First-principles data

When MgHg3O4 (space group Pmmm) is calculated with r2SCAN, the near-Fermi-level density of states (DOS, window half-width ≈ 0.2 eV) is 0.195 states/eV per atom.

When K₄H₂ClBr (space group P2/m, #10) (under 8 GPa pressure) is calculated with evGW0@r2SCAN, the theoretical VBM–CBM gap is 7.64 eV.